crystal  case  functional  result
zinc-doped ZrO₂, monoclinic P21/c polymorph, 3.12% cation-site substitution, 1.56% of O sites vacant as compensation  in-plane lattice fixed to the polar phase's (001) plane at +2% biaxial strain, most stable orientation of this phase, one Zr₃₁ZnO₆₃ special quasirandom structure  r²SCAN+rVV10  effective CN of Zn 5.3; average first-shell bond length of Zn 2.108 Å; effective CN of Zr 6.6; average first-shell bond length of Zr 2.136 Å; effective CN of O 3.4; average first-shell bond length of O 2.138 Å
layered hexagonal (held flat) Zn₀.₆₇Mg₀.₃₃O with S on 2.08% of the anion sites  zero stress, one Zn₃₂Mg₁₆O₄₇S special quasirandom structure (SQS)  r²SCAN+rVV10  effective CN of Zn 4.5; average first-shell bond length of Zn 2.037 Å; effective CN of Mg 4.7; average first-shell bond length of Mg 2.031 Å; effective CN of O 4.6; average first-shell bond length of O 2.033 Å
antipolar o-Hf₀.₅Zr₀.₅O₂ (Pbca) with 3.12% of cation sites occupied by Zn and 3.12% by W  zero stress, one Hf₁₅Zr₁₅ZnWO₆₄ special quasirandom structure (SQS)  r²SCAN+rVV10  effective CN of Zn 5.8; average first-shell bond length of Zn 2.150 Å; effective CN of Hf 6.8; average first-shell bond length of Hf 2.133 Å; effective CN of Zr 6.8; average first-shell bond length of Zr 2.143 Å
La-doped zinc-blende Zn₀.₆₇Mg₀.₃₃O (12.5% of cation sites) with 6.25% compensating cation vacancies  zero stress, one Zn₂₃Mg₁₆La₆O₄₈ special quasirandom structure (SQS)  r²SCAN+rVV10  effective CN of Zn 4.0; average first-shell bond length of Zn 1.978 Å; effective CN of Mg 4.0; average first-shell bond length of Mg 1.962 Å; effective CN of La 4.7; average first-shell bond length of La 2.370 Å